DFT results

Al$_4$AsSb$_3$ (No. 115); DFT (PBEsol); atomic volume: 27.6 Å3/atom
Ni$_2$Ag$_2$SnSb (No. 99), on the lattice of Ag2Au2SnSb; OFR2; mean density of states in a window of roughly ±0.2 eV centred on E$_F$: 0.612 states/eV per atom
ZrNbC (No. 189); PET-OMat-S (machine-learned potential); K$_0$: 194 GPa
MgZn6O7 (R3m); r2SCAN meta-GGA; unit-cell parameter a: 3.222 Å; lattice constant c: 55.13 Å; volumetric mass density: 5.313 g cm⁻³; nearest-neighbor distance averaged over all atoms: 1.970 Å
Y$_2$SbTe (No. 12); r2SCAN meta-GGA; atomic volume: 29.5 Å3/atom
MgMn$_5$SSe$_5$ (No. 8); N12 (remark: not the ground state); net spin moment: 1.55 Bohr magnetons per atom
C15 TaV2 (Fd-3m), -1.6% biaxial strain in the (111) plane; PET-MAD-S 1.6 (machine-learned potential) (remark: without LO-TO splitting); highest Γ-point phonon frequency: 339 cm⁻¹
weberite-type La3TaO7 (Cmcm); N12; calculated minimum direct band gap: 3.673 eV; vs experimental value: band gap 4.6 eV (orthorhombic weberite)
Ba2AgO2F (R-3m); HSE06 hybrid DFT (remark: doubtful); hole effective mass (harmonic mean over directions): 2.494 m₀
LuInSe2 (R3m), +1% biaxial strain in the (0001) plane, other dimensions held; HSE06 hybrid DFT; calculated minimum direct band gap: 2.107 eV; elastic strain energy: 1.583 meV atom⁻¹; mean in-plane stress (negative in compression): 0.895 GPa
B2 WMo; r2SCAN meta-GGA; atomic volume: 15.8 Å3/atom
BaSrHf3S8 (Cm); r2SCAN meta-GGA; hole effective mass (harmonic mean over directions): 1.683 m₀; ω$_{max}$(Γ) of the simulation cell: 357.7 cm⁻¹; E$_{mix}$ (ref. Sr$_2$Hf$_3$S$_8$ and Ba$_2$Hf$_3$S$_8$, both C2/m): 4.046 meV atom⁻¹